Computed values

full-Heusler YPd₂Sb; r2SCAN+rVV10; E_f: -0.90 eV atom⁻¹